Al2Ga3Sc4La6BO24 [No. 122] was studied in HSE, where its calculated min. direct gap equals 4.68 eV, its calculated Eg^SOC equals 4.68 eV, its density equals 5.43 g/cm3 and its energy relative to the most stable decomposition products equals 48 meV/atom.